According to ωB97M-V/SMD//B3LYP-D4, acid attack by aqueous H3O⁺ on the silicon nitride model cluster SiF3-N(SiH3)2 with hydrolysis of its Si–N bond (4 additional explicit H₂O, etchant at 1 mol L⁻¹, associative reaction path) (remark: this method missed its lab check; probably too high, as the hydronium must stay beside the bond) has a ΔE_elec of the reactant complex vs. separated reactants of -24.9 kJ mol⁻¹, an electronic energy of TS1 (Si–O bond formation) relative to the isolated reactants of -17.4 kJ mol⁻¹, an Eel(INT1, adduct) − Eel(separated reactants) of -35.4 kJ mol⁻¹, a ΔE(TS2, 2 H transfers) relative to separated reactants of -0.3 kJ mol⁻¹, an electronic energy of the second reaction intermediate (adduct) measured from the reactants at infinite separation of -48.5 kJ mol⁻¹ and a ΔE(TS3, Si–N cleavage) relative to isolated reactants of -37.6 kJ mol⁻¹.
At the ωB97M-V/SMD//B3LYP-D4 level, the aqueous cleavage of the Sc-O bond of Sc(OH)2(H2O)-OSi(OH)3 (a cluster model of a silicate of Sc) by H2O2 (keeping its O-O bond) (3 further explicit waters, etchant at 1 mol/L, a path on which the metal first binds the new group) (remark: this method missed its lab check; includes the metal's uptake of water; the metal may hold too few waters; forms with a further bridge, which can be much lower, were left out) shows a ΔE_elec of the reactant complex vs. separated reactants of -127.9 kJ mol⁻¹, an electronic energy of TS1 (Sc–O bond formation) relative to the isolated reactants of -97.4 kJ mol⁻¹, an electronic energy of intermediate I1 (bond retained, non-aqua ligand newly attached to the metal) measured from the separated-reactant limit of -115.3 kJ mol⁻¹, a ΔE(TS2, 2 H transfers) relative to separated reactants of -86.6 kJ mol⁻¹, an electronic energy change from separated reactants to the second intermediate, in which the metal has gained a ligand other than water and the bond is still intact of -135.1 kJ mol⁻¹ and an E_rel of TS3 (2 H transfers, electronic energy, zero at isolated reactants) of -87.1 kJ mol⁻¹.
According to ωB97M-V/SMD//B3LYP-D4, the aqueous cleavage of the Si-O bond of Si(CH3)(OH)2-OSiH3 (a cluster model of a low-k organosilicate) by H3PO4 (6 further explicit waters, etchant at 1 mol/L, associative path) (remark: this method missed its lab check) has a ΔE_elec of the reactant complex vs. separated reactants of -56.9 kJ mol⁻¹, an electronic energy ΔE of transition state 1 (2 hydrogen transfers and Si–O bond formation) referenced to the free reactants of 4.6 kJ mol⁻¹, a relative electronic energy of TS2 (Si-O scission, separated reactants as zero) of -4.6 kJ mol⁻¹ and a ΔE_elec of the product complex vs. separated reactants of -38.1 kJ mol⁻¹.
At the ωB97M-V/SMD//B3LYP-D4 level, the aqueous cleavage of the Si-O bond of Si(OH)3-OC(O)CH3 (a cluster model of deposited SiO2) by water (associative reaction in pure water with 3 more waters included explicitly) (remark: this method missed its lab check) shows a ΔE_elec of the reactant complex vs. separated reactants of -42.5 kJ mol⁻¹, an electronic energy of TS1 (Si–O bond formation) relative to the isolated reactants of -21.5 kJ mol⁻¹, an electronic energy of the intermediate adduct with respect to the isolated reactants of -30.8 kJ mol⁻¹ and a ΔE_elec of the product complex vs. separated reactants of -62.7 kJ mol⁻¹.
At the ωB97M-V/SMD//B3LYP-D4 level, the aqueous cleavage of the Si-O bond of SiF3-OSi(OH)3 (a cluster model of SiO2) by water (6 further explicit waters, in pure water, associative path) (remark: this method missed its lab check) shows a ΔE_elec of the reactant complex vs. separated reactants of -58.9 kJ mol⁻¹, an electronic energy of TS1 (Si–O bond formation) relative to the isolated reactants of -59.8 kJ mol⁻¹, an Eel(INT1, adduct) − Eel(separated reactants) of -81.7 kJ mol⁻¹, a relative electronic energy of TS2 (H transfer, separated reactants as zero) of -77.4 kJ mol⁻¹, an electronic energy of the second reaction intermediate (adduct) measured from the reactants at infinite separation of -90.0 kJ mol⁻¹ and an electronic energy change from the separated reactants to transition state 3 (hydrogen transfer) of -51.0 kJ mol⁻¹.
At the ωB97M-V/SMD//B3LYP-D4 level, the oxidative attack of H2O2 on the Ga–P bond of the Ga(OH)2(H2O)–PH2 cluster model of GaP in water (2 more waters included explicitly, 1 mol dm⁻³ etchant, oxidation proceeds stepwise) (remark: this method missed its lab check; includes the metal's uptake of water; the metal may hold too few waters) shows a ΔE_elec of the reactant complex vs. separated reactants of -69.4 kJ mol⁻¹, an electronic energy ΔE of transition state 1 (2 hydrogen transfers and Ga–O bond formation) referenced to the free reactants of -5.6 kJ mol⁻¹, an electronic energy of intermediate I1 (bond retained, non-aqua ligand newly attached to the metal) measured from the separated-reactant limit of -58.5 kJ mol⁻¹, a ΔE(TS2, 2 H transfers) relative to separated reactants of 27.4 kJ mol⁻¹, an electronic energy change from separated reactants to the second intermediate, in which the metal has gained a ligand other than water and the bond is still intact of -39.2 kJ mol⁻¹ and a ΔE_elec of the product complex vs. separated reactants of -395.0 kJ mol⁻¹.
According to ωB97M-V/SMD//B3LYP-D4, the aqueous cleavage of the Sn-O bond of Sn(CH3)(OH)2-OSn(OH)2CH3 (a cluster model of a tin-oxo resist) by oxalic acid (explicit solvation by 3 further H2O, 1 mol dm⁻³ etchant, mechanism in which the metal first coordinates the new ligand) (remark: this method missed its lab check; includes the metal's uptake of water; the metal may hold too few waters; forms with a further bridge, which can be much lower, were left out) has a ΔE_elec of the reactant complex vs. separated reactants of -119.6 kJ mol⁻¹, an electronic energy of TS1 (Sn–O bond formation) relative to the isolated reactants of -94.7 kJ mol⁻¹, an electronic energy of intermediate I1 (bond retained, non-aqua ligand newly attached to the metal) measured from the separated-reactant limit of -122.4 kJ mol⁻¹, an electronic energy change from separated reactants to the second intermediate, in which the metal has gained a ligand other than water and the bond is still intact of -163.2 kJ mol⁻¹, a ΔE(TS3, Sn–O cleavage) relative to isolated reactants of -127.5 kJ mol⁻¹ and a ΔE_elec of the product complex vs. separated reactants of -149.7 kJ mol⁻¹.
At the ωB97M-V/SMD//B3LYP-D4 level, the aqueous cleavage of the Sn-O bond of SnF3-OSi(OH)3 (a cluster model of a silicate of Sn) by HF with H3O⁺ (3 further explicit waters, etchant at 1 mol/L, its parts already together, a path on which the metal first binds the new group) (remark: this method missed its lab check; includes the metal's uptake of water; the metal may hold too few waters; forms with a further bridge, which can be much lower, were left out) shows a ΔE_elec of the reactant complex vs. separated reactants of -171.4 kJ mol⁻¹, an Eel(TS1) − Eel(separated reactants) for Sn–F bond formation with H transfer of -132.6 kJ mol⁻¹, an electronic energy of intermediate I1 (bond retained, non-aqua ligand newly attached to the metal) measured from the separated-reactant limit of -188.2 kJ mol⁻¹, a relative electronic energy of TS2 (H transfer, separated reactants as zero) of -179.7 kJ mol⁻¹, an electronic energy change from separated reactants to the second intermediate, in which the metal has gained a ligand other than water and the bond is still intact of -185.0 kJ mol⁻¹ and a ΔE(TS3, Sn–O cleavage) relative to isolated reactants of -152.0 kJ mol⁻¹.
At the ωB97M-V/SMD//B3LYP-D4 level, the Ge-Ge bond oxidation of Ge(GeH3)3-GeH3 (germanium cluster model) by H2O2 with NH3 in aqueous solution (3 additional explicit water molecules, 1 M preassociated etchant, single-step oxidation) (remark: this method missed its lab check) shows a ΔE_elec of the reactant complex vs. separated reactants of -33.5 kJ mol⁻¹ and a ΔE_elec of the product complex vs. separated reactants of -371.8 kJ mol⁻¹.
At the ωB97M-V/SMD//B3LYP-D4 level, the aqueous cleavage of the Si-O bond of Si(OH)2F-OH by H2PO4⁻ (3 further explicit waters, etchant at 1 mol/L, associative path) (remark: this method missed its lab check) shows a ΔE_elec of the reactant complex vs. separated reactants of -67.8 kJ mol⁻¹, an electronic energy of TS1 (Si–O bond formation) relative to the isolated reactants of -42.4 kJ mol⁻¹, an electronic energy of the intermediate adduct with respect to the isolated reactants of -59.8 kJ mol⁻¹, a ΔE(TS2, Si–O cleavage + H transfer) vs. separated reactants of -25.5 kJ mol⁻¹ and a ΔE_elec of the product complex vs. separated reactants of -61.7 kJ mol⁻¹.
According to ωB97M-V/SMD//B3LYP-D4, the aqueous cleavage of the Sn-N bond of SnF3-NHSn(OH)3 (a cluster model of the oxidised surface of a nitride of Sn) by H3PO4 (3 further explicit waters, etchant at 1 mol/L, a path on which the metal first binds the new group) (remark: this method missed its lab check; includes the metal's uptake of water; the metal may hold too few waters; forms with a further bridge, which can be much lower, were left out) has a ΔE_elec of the reactant complex vs. separated reactants of -262.0 kJ mol⁻¹, an electronic energy of TS1 (Sn–O bond formation) relative to the isolated reactants of -234.0 kJ mol⁻¹, an electronic energy of the intermediate (bond intact, new non-water ligand on the metal) relative to separated reactants of -283.1 kJ mol⁻¹, a relative electronic energy of TS2 (Sn-N scission, separated reactants as zero) of -202.9 kJ mol⁻¹ and a ΔE_elec of the product complex vs. separated reactants of -302.1 kJ mol⁻¹.
At the ωB97M-V/SMD//B3LYP-D4 level, aqueous-phase Si–H bond scission by H2O with H3PO4 assistance in the Si model cluster Si(SiH3)(OH)2-H (3 additional explicit H₂O, etchant at 1 mol L⁻¹, associative reaction path) (remark: this method missed its lab check) shows a ΔE_elec of the reactant complex vs. separated reactants of -50.2 kJ mol⁻¹, an Eel(TS1) − Eel(separated reactants) for Si–O bond formation with H transfer of 24.0 kJ mol⁻¹, an electronic energy of the intermediate adduct with respect to the isolated reactants of 22.1 kJ mol⁻¹, an electronic energy of transition state 2, where the silicon–hydrogen bond breaks and hydrogen is transferred, relative to infinitely separated reactants of 51.8 kJ mol⁻¹ and a ΔE_elec of the product complex vs. separated reactants of -100.8 kJ mol⁻¹.
At the ωB97M-V/SMD//B3LYP-D4 level, the aqueous cleavage of the Ga-O bond of Ga(OH)2(H2O)-OIn(OH)2(H2O) (a cluster model of an oxide of In, Ga, Zn or Sn, such as IGZO or ITO) by H3PO4 (3 further explicit waters, etchant at 1 mol/L, a path on which the metal first binds the new group) (remark: this method missed its lab check; includes the metal's uptake of water; the metal may hold too few waters; forms with a further bridge, which can be much lower, were left out) shows a ΔE_elec of the reactant complex vs. separated reactants of -172.1 kJ mol⁻¹, an Eel(TS1) − Eel(separated reactants) for Ga–O bond formation with H transfer of -149.2 kJ mol⁻¹ and a ΔE_elec of the product complex vs. separated reactants of -167.4 kJ mol⁻¹.
At the ωB97M-V/SMD//B3LYP-D4 level, the wet-etch step in which aqueous OH⁻ breaks the Ge-O bond of the GeO2 cluster model Ge(OGeH3)(OH)2-OGeH3 (3 additional explicit H₂O, etchant at 1 mol L⁻¹, associative reaction path) (remark: this method missed its lab check) shows a ΔE_elec of the reactant complex vs. separated reactants of -85.4 kJ mol⁻¹, an Eel(TS1) − Eel(separated reactants) for Ge–O bond formation with H transfer of -48.7 kJ mol⁻¹, an electronic energy of the intermediate adduct with respect to the isolated reactants of -97.3 kJ mol⁻¹, a relative electronic energy of TS2 (Ge-O scission, separated reactants as zero) of -52.1 kJ mol⁻¹ and a ΔE_elec of the product complex vs. separated reactants of -77.4 kJ mol⁻¹.
According to ωB97M-V/SMD//B3LYP-D4, the aqueous cleavage of the Si-C bond of SiF3-C2H5 (a cluster model of a low-k film, as made or after a plasma) by F⁻ (3 additional explicit H₂O, etchant at 1 mol L⁻¹, associative reaction path) (remark: this method missed its lab check) has a ΔE_elec of the reactant complex vs. separated reactants of -20.8 kJ mol⁻¹, an electronic energy of the first transition state relative to the separated reactants (Si-F forms and Si-O forms) of 22.6 kJ/mol, an electronic energy of the intermediate adduct with respect to the isolated reactants of -56.7 kJ mol⁻¹, a ΔE(TS2, Si–C cleavage + H transfer) vs. separated reactants of 53.9 kJ mol⁻¹ and a ΔE_elec of the product complex vs. separated reactants of -177.3 kJ mol⁻¹.
According to ωB97M-V/SMD//B3LYP-D4, the aqueous Si(SiH3)3–F + H2O reaction (Si–F cleavage, cluster model of Si following a halogen etch) (1 extra explicit H2O, pure water with no added etchant, direct, adduct-free) (remark: this method missed its lab check) has a ΔE_elec of the reactant complex vs. separated reactants of -27.4 kJ mol⁻¹, a ΔEel of the TS relative to the separated reactants, concerted Si-O formation, Si-F breaking and 2 H transfers of 53.4 kJ mol⁻¹ and a ΔE_elec of the product complex vs. separated reactants of -2.2 kJ mol⁻¹.
According to ωB97M-V/SMD//B3LYP-D4, Al-O bond breaking by HF(aq) plus H3O⁺(aq) in Al2O3 modeled as an AlF2(H2O)-OAl(OH)2(H2O) cluster (1 M pre-complexed etchant, +3 explicit H2O, new metal-ligand bond forms first) (remark: this method missed its lab check; includes the metal's uptake of water; the metal may hold too few waters; forms with a further bridge, which can be much lower, were left out) has a ΔE_elec of the reactant complex vs. separated reactants of -172.2 kJ mol⁻¹, an electronic energy of TS1 (Al–F bond formation) relative to the isolated reactants of -148.8 kJ mol⁻¹, an electronic energy of the intermediate (bond intact, new non-water ligand on the metal) relative to separated reactants of -201.9 kJ mol⁻¹, a relative electronic energy of TS2 (Al-O scission, separated reactants as zero) of -154.3 kJ mol⁻¹ and a ΔE_elec of the product complex vs. separated reactants of -172.2 kJ mol⁻¹.
At the ωB97M-V/SMD//B3LYP-D4 level, the wet-etch step in which aqueous OH⁻ breaks the Si-Ge bond of the SiGe cluster model Si(SiH3)2(OH)-GeH3 (3 additional explicit H₂O, etchant at 1 mol L⁻¹, associative reaction path) (remark: this method missed its lab check) shows a ΔE_elec of the reactant complex vs. separated reactants of -80.3 kJ mol⁻¹, an Eel(TS1) − Eel(separated reactants) for Si–O bond formation with H transfer of -30.0 kJ mol⁻¹, an Eel(INT1, adduct) − Eel(separated reactants) of -74.0 kJ mol⁻¹, an electronic energy of the second intermediate (bond cleaved, new group on the central atom) relative to the separated reactants of -89.4 kJ mol⁻¹, an electronic energy change from the separated reactants to transition state 3 (hydrogen transfer) of -62.1 kJ mol⁻¹ and a ΔE_elec of the product complex vs. separated reactants of -140.0 kJ mol⁻¹.
According to ωB97M-V/SMD//B3LYP-D4, the solution-phase (aqueous) cleavage of Ge-O in Ge(OH)3-OH by the OH⁻ ion (3 additional explicit H₂O, etchant at 1 mol L⁻¹, associative reaction path) (remark: this method missed its lab check) has a ΔE_elec of the reactant complex vs. separated reactants of -84.4 kJ mol⁻¹, an Eel(TS1) − Eel(separated reactants) for Ge–O bond formation with H transfer of -51.2 kJ mol⁻¹, an electronic energy of the intermediate adduct with respect to the isolated reactants of -98.7 kJ mol⁻¹, a relative electronic energy of TS2 (Ge–O scission with 2 H transfers, separated reactants = 0) of -45.9 kJ mol⁻¹ and a ΔE_elec of the product complex vs. separated reactants of -84.0 kJ mol⁻¹.
According to ωB97M-V/SMD//B3LYP-D4, the aqueous cleavage of the Ge-Si bond of Ge(OH)3-SiH3 (a cluster model of SiGe) by NH2O⁻ (3 further explicit waters, etchant at 1 mol/L, associative path) (remark: this method missed its lab check) has a ΔE_elec of the reactant complex vs. separated reactants of -73.2 kJ mol⁻¹, an electronic energy of TS1 (Ge–O bond formation) relative to the isolated reactants of -61.6 kJ mol⁻¹, an Eel(INT1, adduct) − Eel(separated reactants) of -74.7 kJ mol⁻¹, a relative electronic energy of TS2 (Ge-Si scission, separated reactants as zero) of 19.8 kJ mol⁻¹, an electronic energy of the second intermediate (bond cleaved, new group on the central atom) relative to the separated reactants of 9.3 kJ mol⁻¹ and an electronic energy change from the separated reactants to transition state 3 (hydrogen transfer) of 29.9 kJ mol⁻¹.
At the ωB97M-V/SMD//B3LYP-D4 level, splitting of Si(OH)3–CH3 (a cluster mimicking low-k organosilica) at the Si–C bond by HF under aqueous conditions (no explicit water beyond the model, etchant concentration 1 mol·L⁻¹, associative mechanism) (remark: this method missed its lab check) shows a ΔE_elec of the reactant complex vs. separated reactants of -30.0 kJ mol⁻¹, an Eel(TS1) − Eel(separated reactants) for Si–F bond formation with H transfer of 54.5 kJ mol⁻¹, an electronic energy of the intermediate adduct with respect to the isolated reactants of 7.6 kJ mol⁻¹, a ΔE(TS2, Si–C cleavage + H transfer) vs. separated reactants of 121.4 kJ mol⁻¹ and a ΔE_elec of the product complex vs. separated reactants of -140.7 kJ mol⁻¹.
According to ωB97M-V/SMD//B3LYP-D4, the oxidation of SiF3-SiH3 (a cluster analogue of silicon) at its Si-Si linkage by H2O2 plus HCl in aqueous media (3 extra explicit H2O, preassociated etchant at 1 mol/L, multistep oxidation) (remark: this method missed its lab check) has a ΔE_elec of the reactant complex vs. separated reactants of -27.5 kJ mol⁻¹, an Eel(TS1) − Eel(separated reactants) for Si–O bond formation with H transfer of -5.1 kJ mol⁻¹, an electronic energy of the intermediate adduct with respect to the isolated reactants of -6.4 kJ mol⁻¹, an electronic energy of the second transition state relative to the separated reactants (2 Si-O bonds form, Si-Si breaks and O-O breaks) of 17.1 kJ/mol and a ΔE_elec of the product complex vs. separated reactants of -581.2 kJ mol⁻¹.
According to ωB97M-V/SMD//B3LYP-D4, the SiON wet-etch step in which H3PO4 and H3O⁺ jointly cleave the Si-O bond of the model cluster Si(NH2)(OH)2-OSiH3 in water (reactants plus 3 explicit H2O, preformed etchant complex conc. 1 M, associative mechanism) (remark: this method missed its lab check) has a ΔE_elec of the reactant complex vs. separated reactants of -95.8 kJ mol⁻¹, an electronic energy of TS1 (Si–O bond formation) relative to the isolated reactants of -61.7 kJ mol⁻¹, an Eel(INT1, adduct) − Eel(separated reactants) of -90.5 kJ mol⁻¹, an electronic energy of the second transition state (formation of the Si–O bond) with respect to the isolated reactants of -46.3 kJ mol⁻¹, an electronic energy of the second reaction intermediate (adduct) measured from the reactants at infinite separation of -86.0 kJ mol⁻¹ and an electronic energy change from the separated reactants to transition state 3 (hydrogen transfer) of -85.9 kJ mol⁻¹.
According to ωB97M-V/SMD//B3LYP-D4, aqueous etching of the Si–O linkage of the cluster Si(OH)3-OC2H5, a model of deposited SiO2, by OH⁻ anions (3 additional explicit H₂O, etchant at 1 mol L⁻¹, associative reaction path) (remark: this method missed its lab check) has a ΔE_elec of the reactant complex vs. separated reactants of -92.4 kJ mol⁻¹, an electronic energy of TS1 (Si–O bond formation) relative to the isolated reactants of -40.8 kJ mol⁻¹, an electronic energy of the intermediate adduct with respect to the isolated reactants of -78.3 kJ mol⁻¹, a relative electronic energy of TS2 (Si-O scission, separated reactants as zero) of -45.1 kJ mol⁻¹ and a ΔE_elec of the product complex vs. separated reactants of -92.7 kJ mol⁻¹.
According to ωB97M-V/SMD//B3LYP-D4, the hydrolysis of the Si-Si bond in Si(OH)3-SiH2SiH3 (a cluster model of silicon) in aqueous solution (associative reaction in pure water with 3 more waters included explicitly) (remark: this method missed its lab check) has a ΔE_elec of the reactant complex vs. separated reactants of -44.1 kJ mol⁻¹, an electronic energy of TS1 (Si–O bond formation) relative to the isolated reactants of -1.1 kJ mol⁻¹, an Eel(INT1, adduct) − Eel(separated reactants) of -4.3 kJ mol⁻¹, a ΔEel of the second saddle point vs. separated reactants, Si-Si breaks and H transfer of 33.6 kJ mol⁻¹, an electronic energy of the second intermediate (bond cleaved, new group on the central atom) relative to the separated reactants of 9.2 kJ mol⁻¹ and an E_rel of TS3 (2 H transfers, electronic energy, zero at isolated reactants) of 21.8 kJ mol⁻¹.
At the ωB97M-V/SMD//B3LYP-D4 level, the aqueous oxidation of the Si-H bond of Si(SiH3)3-H (a cluster model of silicon) by H2O2 (4 further explicit waters, etchant at 1 mol/L, multistep oxidation) (remark: this method missed its lab check) shows a ΔE_elec of the reactant complex vs. separated reactants of -23.0 kJ mol⁻¹, an Eel(TS1) − Eel(separated reactants) for Si–O bond formation with H transfer of 66.5 kJ mol⁻¹, an electronic energy of the intermediate adduct with respect to the isolated reactants of 52.3 kJ mol⁻¹, an electronic energy of the second transition state relative to the separated reactants, H-O forms, Si-H breaks and O-O breaks of 99.2 kJ mol⁻¹ and a ΔE_elec of the product complex vs. separated reactants of -434.7 kJ mol⁻¹.
According to ωB97M-V/SMD//B3LYP-D4, F⁻-mediated splitting of GeH(SiH3)2-OH (SiGe model cluster) at its Ge–O bond under aqueous conditions (3 additional explicit H₂O, etchant at 1 mol L⁻¹, associative reaction path) (remark: this method missed its lab check) has a ΔE_elec of the reactant complex vs. separated reactants of -40.8 kJ mol⁻¹, an electronic energy of the intermediate adduct with respect to the isolated reactants of -28.3 kJ mol⁻¹, a relative electronic energy of TS2 (Ge–O scission with 2 H transfers, separated reactants = 0) of 26.7 kJ mol⁻¹ and a ΔE_elec of the product complex vs. separated reactants of 24.8 kJ mol⁻¹.
At the ωB97M-V/SMD//B3LYP-D4 level, the aqueous oxidation of the Si-Si bond of SiH(SiH3)2-SiH3 (a cluster model of silicon) by H2O2 (no further explicit waters, etchant at 1 mol/L, one-step oxidation) (remark: this method missed its lab check) shows a ΔE_elec of the reactant complex vs. separated reactants of -13.9 kJ mol⁻¹, an electronic energy of the transition state relative to the separated reactants (2 Si-O bonds form, Si-Si breaks and O-O breaks) of 112.0 kJ/mol and a ΔE_elec of the product complex vs. separated reactants of -503.7 kJ mol⁻¹.
According to ωB97M-V/SMD//B3LYP-D4, the aqueous cleavage of the Si-Si bond of Si(OH)3-SiH2F (a cluster model of silicon) by OH⁻ (3 further explicit waters, etchant at 1 mol/L, associative path) (remark: this method missed its lab check) has a ΔE_elec of the reactant complex vs. separated reactants of -93.2 kJ mol⁻¹, an Eel(TS1) − Eel(separated reactants) for Si–O bond formation with H transfer of -55.2 kJ mol⁻¹, an Eel(INT1, adduct) − Eel(separated reactants) of -85.3 kJ mol⁻¹, an electronic energy at the second saddle point (breaking Si···Si bond) with the separated reactants taken as zero of -62.1 kJ mol⁻¹, an electronic energy of the second intermediate (bond cleaved, new group on the central atom) relative to the separated reactants of -107.3 kJ mol⁻¹ and an electronic energy change from the separated reactants to transition state 3 (hydrogen transfer) of -93.7 kJ mol⁻¹.
At the ωB97M-V/SMD//B3LYP-D4 level, the silicon nitride wet-etch step in which aqueous F⁻ with NH4⁺ breaks the Si-N bond of the model cluster Si(NH2)(OH)2-NHSiH3 (reactants plus 3 explicit H2O, preformed etchant complex conc. 1 M, associative mechanism) (remark: this method missed its lab check) shows a ΔE_elec of the reactant complex vs. separated reactants of -51.0 kJ mol⁻¹, an electronic energy of TS1 (Si–F bond formation) relative to the isolated reactants of -31.4 kJ mol⁻¹, an Eel(INT1, adduct) − Eel(separated reactants) of -52.1 kJ mol⁻¹, a relative electronic energy of TS2 (H transfer, separated reactants as zero) of -26.3 kJ mol⁻¹, an electronic energy of the second reaction intermediate (adduct) measured from the reactants at infinite separation of -55.8 kJ mol⁻¹ and a ΔEel(TS3, Si–N cleavage + H transfer) vs. separated reactants of -33.8 kJ mol⁻¹.
At the ωB97M-V/SMD//B3LYP-D4 level, the aqueous reaction in which the ClO⁻ anion oxidizes the germanium–silicon bond of the SiGe model cluster GeH(SiH3)(OH)-SiH3 (3 more waters included explicitly, 1 mol dm⁻³ etchant, oxidation proceeds stepwise) (remark: this method missed its lab check) shows a ΔE_elec of the reactant complex vs. separated reactants of -42.7 kJ mol⁻¹, an electronic energy of TS1 (Si–O bond formation) relative to the isolated reactants of -38.8 kJ mol⁻¹, an electronic energy of the intact-bond intermediate relative to the reactant asymptote of -42.5 kJ mol⁻¹, an electronic energy of the second transition state relative to the separated reactants (Ge-O forms, Ge-Si breaks and O-Cl breaks) of -28.6 kJ/mol and a ΔE_elec of the product complex vs. separated reactants of -489.6 kJ mol⁻¹.
According to ωB97M-V/SMD//B3LYP-D4, H3PO4-induced cleavage of the Sn-O bond in the Sn(OH)3-OGa(OH)2(H2O) cluster model of an In, Ga, Zn or Sn oxide (e.g. IGZO or ITO), in aqueous solution (explicit solvation by 3 further H2O, 1 mol dm⁻³ etchant, mechanism in which the metal first coordinates the new ligand) (remark: this method missed its lab check; includes the metal's uptake of water; the metal may hold too few waters; forms with a further bridge, which can be much lower, were left out) has a ΔE_elec of the reactant complex vs. separated reactants of -170.1 kJ mol⁻¹, an electronic energy of the intermediate (bond intact, new non-water ligand on the metal) relative to separated reactants of -197.7 kJ mol⁻¹, a relative electronic energy of TS2 (Sn–O scission with 2 H transfers, separated reactants = 0) of -135.3 kJ mol⁻¹ and a ΔE_elec of the product complex vs. separated reactants of -165.5 kJ mol⁻¹.